First-principles data

non-SCC DFTB (tight binding) gives 6H-silicon carbide (started as P63mc (form 1)) a ΔE relative to Imm2 of -593.2 meV per atom.